Q: What does HSE06 give for Mg incorporated on the Sn sublattice in cubic tin(IV) oxide [Pa-3] (1 of 16 replaced) (remark: doubtful: it includes the strain energy of another functional's geometry)?
A: The energy of substitution is 2.96 eV.

Q: What does PET-OMAD-S (machine-learned potential) give for Na incorporated on the Al sublattice in WAl12 [Im-3] (1 of 24 replaced)?
A: The energy of substitution is 1.45 eV.

Task: estimate the r2SCAN result for Y incorporated on the Ca sublattice (site 2 of 2) in CaPd3Si2 [Imm2] (1 of 6 replaced).
Answer: energy of substitution -0.04 eV

Task: estimate the PBEsol result for Al incorporated on the Cd sublattice (next to 4 Se) in Cd3Se2Te [P31m] (1 of 18 replaced) (remark: doubtful).
Answer: energy of substitution 0.33 eV

Task: estimate the WC result for Te incorporated on the S sublattice (site 2 of 3) in BeZn5S3Se3 [Cm] (1 of 9 replaced) (remark: doubtful: it includes the strain energy of another functional's geometry).
Answer: energy of substitution 1.09 eV

Q: What does AM05 give for Pd incorporated on the Cu sublattice in stannite Cu2HgGeS4 (1 of 8 replaced) (remark: doubtful: it includes the strain energy of another functional's geometry)?
A: The energy of substitution is 0.75 eV.

Q: What does PET-OMat-S+D3(BJ) (machine-learned potential) give for Cr incorporated on the Zn sublattice (site 1 of 2) in 4H-zinc(II) sulfide [P63mc] (1 of 16 replaced)?
A: The energy of substitution is 1.30 eV.

Q: What does r2SCAN+D3(BJ) give for As substituting for Se (site 3 of 5) in Hf2Zr3Se10 [P-1] (1 in 20)?
A: The energy of substitution is 2.23 eV.

Q: What does r2SCAN give for In incorporated on the Pb sublattice in MgPbF6 [R-3] (1 of 4 replaced)?
A: The energy of substitution is 0.74 eV.

Task: estimate the PBEsol result for Cl incorporated on the C sublattice in Nb2CN [P63/mmc] (1 of 8 replaced).
Answer: energy of substitution 1.05 eV

Q: What does MS1 give for Fe incorporated on the Co sublattice in Hf3Co2Zn3 [P31m] (1 of 6 replaced) (remark: doubtful: it includes the strain energy of another functional's geometry)?
A: The energy of substitution is 0.57 eV.

Q: What does HSE06 give for C incorporated on the N sublattice (site 4 of 4) in YScN2 [Cmmm] (1 of 24 replaced) (remark: doubtful: it includes the strain energy of another functional's geometry)?
A: The energy of substitution is 4.56 eV.

Q: What does r2SCAN give for Sn incorporated on the Sb sublattice (site 2 of 2) in B5P2AsSb2 [R3m] (1 of 6 replaced)?
A: The energy of substitution is 0.64 eV.

Task: estimate the PBEsol result for Ga incorporated on the Co sublattice (site 5 of 5) in IrCo14Ni [P4/mmm] (1 of 28 replaced).
Answer: energy of substitution -0.63 eV

Q: What does LDA give for Fe incorporated on the Ru sublattice in MgRuIn2 [Cmcm] (1 of 6 replaced) (remark: doubtful: it includes the strain energy of another functional's geometry)?
A: The energy of substitution is 0.89 eV.

Task: estimate the SevenNet-l3i5 (machine-learned potential) result for Sn incorporated on the As sublattice in Pd2AsTe [P21/c] (1 of 8 replaced) (remark: doubtful: it relaxed to a cell whose proportions differ from the given one's by over 8%).
Answer: energy of substitution -0.40 eV